* NbTi3C4 (#47): SCAN (remark: doubtful: it includes the strain energy of another functional's geometry) formation enthalpy -0.95 eV atom⁻¹